First-principles data

Formula	Case	Method	Remark	Electric quadrupole coupling constant C_Q of the O-17 nucleus [MHz]	η_Q
amorphous InGaZnO4	O atom (bonded to 1 In, 2 Ga and 1 Zn; 3.39 Å from the defect) at an O vacancy (charge 0; the missing O was bonded to 1 In and 3 Ga; nearest metals Ga at 1.8 Å, Ga at 2.3 Å, Ga at 2.3 Å, In at 2.4 Å and Ga at 3.6 Å)	r²SCAN	such values missed their lab check; a learned potential made the glass; it may ionize in a larger cell	2.44	0.37